| Crystal | Case | Functional | d(In–P) for the bond to the leaving group [angstrom] |
|---|---|---|---|
| the first intermediate in the aqueous cleavage of the In-P bond of In(OH)2(H2O)-PH2 (a cluster model of InP) by HF | 1 further explicit water, etchant at 1 mol/L, a path on which the metal first binds the new group; at this point: with the bond whole and no new group other than water on the metal | B3LYP-D4/C-PCM | 2.714 |
| intermediate along the H$_{3}$O⁺-driven acid-hydrolysis pathway for cleaving the In-P linkage of In(OH)$_{2}$(H$_{2}$O)-PH$_{2}$ (cluster model for InP) in aqueous medium | 3 further explicit waters, etchant at 1 mol/L, hydrolysis; at this point: with the bond whole and no new group other than water on the metal | B3LYP-D4/C-PCM | 2.701 |